Crystal  System  Theory  Remark  Bulk-to-segregation-site energy difference for the solute, substitutional in bulk CuAl₂ as reference (negative = exothermic segregation) [eV]
Zr_Cu substitutional defect at the Σ5 (310)[001] symmetric tilt GB in CuAl₂ (θ)  substituting for Cu 1.4 Å from the boundary plane, one solute atom per 0.91 nm²  r2SCAN meta-GGA  not checked against measurements; a lower, rearranged form isn't counted; may depend strongly on the coverage  -1.41
θ-CuAl₂(001)/WC-type TaN(0001) coincidence interface with Al and Ta terminations respectively, Si on an Al site  substituting on the most compressed Al site, one solute atom per 1.08 nm², matched at 3:15 surface cells, rotated by 15°, TaN strained by 0.1% and -3.7%  r2SCAN meta-GGA  not checked against measurements; an idealized interface, with no sites tried inside the TaN  -0.09
W substituting for Cu at the coincidence interface of Al-terminated θ-CuAl₂(001) with O-terminated α-quartz SiO₂(0001)  substituting on the most open Cu site, one solute atom per 1.08 nm², matched at 3:5 surface cells, rotated by 15°, SiO2 strained by 3.5% and -0.4%  r2SCAN meta-GGA  not checked against measurements; an idealized interface, with no sites tried inside the SiO2; the partner has distorted  -0.72